{"compound": "NbHf2C3", "space_group": "P-3m1, No. 164", "system": "+1.6% [0001] uniaxial strain", "method": "MS-B86bl", "calculated band gap [eV]": 0.00}
{"compound": "Ba3SrSi2S8", "space_group": "C2", "method": "DFT-PBEsol", "lowest optical phonon at the zone centre (negative if imaginary) [cm⁻¹]": 47.57, "mean electronic relative permittivity": 4.896, "long-wavelength refractive index (mean over directions)": 2.213}
{"compound": "Sc3AlN4", "space_group": "Cmmm", "method": "PBEsol on HSE06 bands with spin–orbit coupling", "remark": "doubtful", "electron mobility at 300 K (mean over directions) [cm²/(V s)]": 702.7, "hole mobility at 300 K (mean over directions) [cm²/(V s)]": 378.2}
{"compound": "VTi2SiC4", "space_group": "P3m1", "system": "-0.5% uniaxial strain along [11-20]", "method": "DFT-PBEsol", "lowest optical phonon at the zone centre (negative if imaginary) [cm⁻¹]": 85.12}
{"compound": "GaAlIn2N3Sb", "space_group": "Pm, No. 6", "method": "hybrid DFT (HSE06)", "calculated band gap [eV]": 0.00}
{"compound": "Ti4Co3Cu", "space_group": "Pmmm", "method": "PET-OMat-S (machine-learned potential)", "formation energy [eV/atom]": -0.30}
{"compound": "Ge3Si", "space_group": "Pmma", "system": "-1.5% biaxial strain in the (010) plane", "method": "PET-MAD-S 1.6 (machine-learned potential)", "energy relative to the unstrained cell [meV/atom]": 4.565, "mean in-plane stress, positive in tension [GPa]": -2.275}
{"compound": "TlSe-type thallium indium ditelluride", "system": "at 3 GPa", "method": "DFT (r2SCAN)", "remark": "without LO-TO splitting", "highest zone-center phonon frequency [cm-1]": 196}